Task: estimate the r2SCAN, averaged at 300 K result for NbGaPb2O6 (R3m).
Answer: average hole effective mass 0.90 m_e